α-cristobalite SiO2(101) with 4.9 single silanols per nm², band of the O-H stretch of weakly hydrogen-bonded OH bonded to Si (the higher in wavenumber of 2 such; 2 modes per cell) at the reacting site before the step O-SiMe3* + WF6 → O-WF5* + SiMe3F (earlier: SiMe3(NMe2) binds at O-H and loses NMe2 as HNMe2), 1.6 nm² cell; rev-vdW-DF2 (remark: such values missed their lab check in r2SCAN+rVV10); intensity-weighted centroid of the harmonic frequencies 3608 cm-1
cubic zinc telluride, Cl_Te–Hᵢ pair, charge 0, C2v symmetry, atom: the defect's Cl, with 2 Zn and 1 H as neighbours; r2SCAN meta-GGA; single-atom spring constant k_max along the stiffest direction with all other atoms clamped 5.35 eV/Å²; intermediate principal value of the onsite force-constant tensor Φii (all other atoms clamped) 3.77 eV/Å²; lowest eigenvalue of the single-atom Hessian (all other atoms frozen) 0.80 eV/Å²
O interstitial near the amorphous HfO₂/amorphous In₃GaZn₂O₈ interface, located 1.0 Å from interface 1 within a-HfO₂, at q = +2 bonded to 2 Hf + 1 O + 1 Zn, at q = -2 bonded to 1 Hf + 1 In + 1 Zn; r2SCAN meta-GGA (remark: one site in one model; a metastable level in HSE06; the glass itself may hold the carrier; the same calculation in HSE06 missed its lab check); (-1/-2) charge transition level above the a-In₃GaZn₂O₈ VBM 0.45 eV
diamond (carbon), S_C–V_C pair, μ_tot(q = -1) = 1 μB, μ_tot(q = -2) = 0 μB; HSE06 hybrid DFT (remark: such barriers missed their lab check, and real ones can be far lower); electron capture barrier Eb (classical, CCD, initial charge state q = -1) 0.38 eV; Marcus activation energy for electron capture by the defect in charge state -1 0.35 eV
diamond cubic silicon, S_Si–Niᵢ pair, charge +1, spin 1/2, about C1 symmetry, nucleus: S with 1 Ni at 2.22 Å and 3 Si at 2.29 to 2.49 Å, part of the defect, 2.22 Å from the atom with the most spin; PBEsol on HSE06 geometries (remark: the isotropic part lacks core polarization); isotropic ³³S hyperfine constant 162 MHz; b(³³S) [A∥ = a + 2b] 2.61 MHz
Ti_4 on a bare (110)-oriented rutile TiO₂ substrate, unreacted with the surface; r2SCAN+rVV10 (remark: this method missed its lab check; a larger cell may hold a lower, longer shape; rests on an intact structure that is metastable against reacting with the surface; its magnetic state differs between methods; depends on the slab's thickness); flat-lying to heaped or upright conversion energy 2.12 eV
Mo(100) without adsorbates, recoil ejection of Mo from the surface, cell 0.79 nm², 0 K, top Mo atom (the highest in the slab, 9 Mo-Mo bonds to the surface) recoiling with 8.699 eV at 25° from the outward normal, azimuth random and open, single trajectory; r2SCAN molecular dynamics; normal translational energy En of Mo at time 14.05 fs 6.02 eV; normal translational energy En of Mo at time 30.96 fs 4.75 eV; normal translational energy En of Mo at time 46.84 fs 3.79 eV; normal translational energy En of Mo at time 67.02 fs 2.85 eV; normal translational energy En of Mo at time 88.89 fs 2.12 eV; normal translational energy En of Mo at time 115.78 fs 1.47 eV
reaction Ni(CH3N(CH3)CH2CHN(CH3)CH3)* → Ni* + CH3N(CH3)CH2CHN(CH3)CH3* on Ni/Si-terminated NiSi(010) (axes b < a < c); RPBE//rev-vdW-DF2; forward barrier Ea,fwd, referenced to the adsorbed reactant 0.59 eV
ScAl [Pm3̄m], Cu diffusing by the vacancy mechanism, substitutional on the Sc site, paired with V_Sc; RPBE on r2SCAN geometries (remark: not checked against measurements; the whole cell distorts, so it may depend on the cell's size; an upper bound; activation energies built on it missed their lab check); barrier to long-range 3D migration 1.50 eV; highest transition-state energy among the impurity hops, referenced to the ground-state impurity–vacancy complex 0.99 eV
clean amorphous InGaZnO₄ after addition of HF at 3.4 nm⁻², recoil ejection of F from the surface, F coordinated to 1 In of the surface and sitting 0.90 Å below the top atom, one run after a 6.529 eV kick straight out along the normal, lateral cell area 1.16 nm², 0 K; r2SCAN molecular dynamics (remark: the fragment may still share charge with the slab where its flight was stopped; a learned potential made the glass); normal translational energy En of F at time 62.66 fs 1.60 eV; normal translational energy En of F at time 76.16 fs 1.42 eV
amorphous In-Ga oxide (In:Ga = 1:1), O atom (bonded to 2 In and 2 Ga; 3.89 Å from the defect) at interstitial H (charge -1; as a hydroxyl; nearest metals Ga at 2.3 Å, Ga at 2.6 Å, In at 2.6 Å, Ga at 2.6 Å and In at 2.7 Å); LAK on r2SCAN geometries (remark: such values missed their lab check; a learned potential made the glass; metals trap two of the electrons, and in HSE06 such forms are almost never as stable as charge +1; includes a lasting rearrangement of the glass); nuclear quadrupole coupling constant C_Q of ¹⁷O -1.95 MHz
β-silicon nitride, H_N, Wyckoff 2c N site on the threefold axis, charge state -2, H displaced off the site like an interstitial next to a vacancy, without free-carrier scattering, defect density 1×10^20 cm^-3; r2SCAN + T-matrix and Boltzmann transport (remark: this method missed its lab check on dopants that give free carriers; the defect's scattering is probably a little low; this method makes the pure crystal's conductivity far too high); mean defect-induced phonon scattering rate at 2 THz 1.2 ns⁻¹; mean defect-induced phonon scattering rate at 3 THz 7.7 ns⁻¹; mean defect-induced phonon scattering rate at 4 THz 20 ns⁻¹; mean defect-induced phonon scattering rate at 6 THz 120 ns⁻¹; mean defect-induced phonon scattering rate at 8 THz 140 ns⁻¹; mean defect-induced phonon scattering rate at 12 THz 150 ns⁻¹
splitting of chemisorbed CH₃CHCH₂ into adsorbed CH₃CCH₂ and a hydrogen adatom on Al-terminated Ni₂Al₃(101̄1); RPBE//rev-vdW-DF2; forward barrier Ea,fwd, referenced to the adsorbed reactant 1.31 eV; apparent activation barrier, referenced to the gas-phase reactant 0.37 eV
silicon carbide (SiC) [F4̄3m], Sc_Si at the C core of the 30° Shockley partial dislocation, Burgers vector 1/6⟨112⟩, line along ⟨110⟩, glide plane (111), core structure: glide set, with its core atoms paired along the line, one defect per 12.3 Å of line; dielectric-dependent r2SCAN hybrid on r2SCAN geometries (remark: the same calculation in r2SCAN missed its lab check in Si); binding energy to the dislocation in charge state -1 (positive = attractive) 1.27 eV
lone Pb adatom on an octahedrally coordinated (1T) HfS₂ monolayer; DFT (PBEsol) (remark: the same calculation in r2SCAN+rVV10 missed its lab check on metal adatoms); energy change on adsorbing an isolated atom on the surface (negative if bound) -2.555 eV
HfO2 [Pca21], F on O's site next to F on O's site, charge +1, spin 1/2, on the O site with 3 Hf at a mean 2.10 Å and the O site with 3 Hf at a mean 2.10 Å, about C1 symmetry, nucleus: Hf with 5 O at 2.05 to 2.31 Å and 2 F at 2.17 to 2.31 Å, with the most spin; HSE06 hybrid DFT (remark: hardly checked against measurements for such a metal; this charge is never the stable one; the electron may be partly the host's own; the orbital term is left out, and may be large; the isotropic part lacks core polarization); smallest-magnitude principal value of the ¹⁷⁷Hf hyperfine tensor -1.34 MHz; principal component of A(¹⁷⁷Hf) with the second-largest magnitude -20.7 MHz; ¹⁷⁷Hf HFC principal value Aii (greatest in magnitude) -27.4 MHz
clean (2×2)-reconstructed GaAs(111)B surface, reaction Sb(CH3)3(g) → Sb(CH3)2* + CH3* (dissociative adsorption) at two atoms of one trimer (bare As and bare As), periodic surface cell, 1.66 nm²; RPBE//r2SCAN+rVV10 (remark: not checked against measurements); E_ads before reaction (negative = bound) 0.27 eV; E_rxn at the most stable site found (product vs. separated reactants) 0.41 eV
α-quartz germania, Al_Ge–Si_Ge pair, charge -1, C1 symmetry, local vibrational mode: the 2nd highest of 11, mostly of atoms other than the defect's Si and Al; r2SCAN meta-GGA (remark: may lie within the host's longitudinal optical band); fraction of the mode's kinetic energy on an O atom 1.64 Å from the defect's Si (largest fraction among 3 such atoms) 0.39; fractional contribution to the mode's kinetic energy from the 2nd largest contributor of 3 oxygen atoms 1.64 Å from the defect's silicon 0.33; modal KE fraction (O neighbour, 1.59 Å from defect Si) 0.06; fraction of the mode's kinetic energy localized on the defect's Si atom 0.06; proportion of the vibrational mode's kinetic energy carried by an O neighbour 1.64 Å away from the Si of the defect (3rd greatest share of 3 such neighbours) 0.03
clean Ta(110) single-crystal surface, ordered monolayer of the amine C4H11N (R-NH2 → RNH2*, R = butyl), coverage 5.21 molecules nm⁻², 2 per surface cell; optB88-vdW on rev-vdW-DF2 geometries (remark: not checked against measurements; noisy by about 0.05 eV); work function Φ of the uncoated substrate 4.99 eV
second transition state in the aqueous cleavage of the Si-Si bond of SiF3-SiH3 (a cluster model of silicon) by F⁻ with NH4⁺, 3 further explicit waters, etchant at 1 mol/L, its parts already together, associative path; at this point: Si-O forms; ωB97M-V/SMD//B3LYP-D4; Si-Si WBO (bond to leaving group) 0.88; intrinsic atomic orbital (IAO) charge on the Si center 1.67 e; partial charge on the leaving silicon from intrinsic atomic orbital analysis 0.27 e; Wiberg bond index (WBI) for the incipient Si–O bond 0.12
gas-phase proton-transfer reaction Ta(CH₃)₃Cl₂ + PH₃ → Ta(CH₃)₂(PH₂)Cl₂ + CH₄; PW6B95-D3(BJ)//ωB97X-D3(BJ) (remark: the same calculation in ωB97M-V missed its lab check on activation energies); Δ‡H at 298 K (singlet PES, referenced to separated reactants) 87.0 kJ mol⁻¹
clean Ir(111) single-crystal surface, ordered monolayer of the thiol C6H6S (R-SH → RS* + ½ H2, R = phenyl), coverage 3.93 molecules nm⁻², 2 per surface cell; rev-vdW-DF2 (remark: this kind of calculation missed its lab check; such changes were mostly too negative); ΔΦ -1.88 eV
wurtzite aluminum nitride [P6₃mc], W_Al, charge +2, spin 1/2, about Cs symmetry, nucleus: W with 4 N at 1.90 to 1.96 Å, part of the defect and with the most spin; PBEsol on HSE06 geometries; integrated spin magnetization in the atom's Voronoi volume 0.644 electrons
hydroxylated (111) surface of MgO bearing 13.1 bridging OH groups per nm², following replacement of 9.8 of these groups per nm² with bromine, 0.92 nm^2 surface supercell; r2SCAN+rVV10 (remark: a rebuilt layer, which a real surface needn't reach); valence band maximum of the slab's upper half relative to vacuum -7.23 eV; conduction band minimum of the slab's upper half relative to vacuum -3.22 eV